HSE06 hybrid DFT predicts that a sheet of SnCdO2 (remark: doubtful) has an IP of 5.91 eV.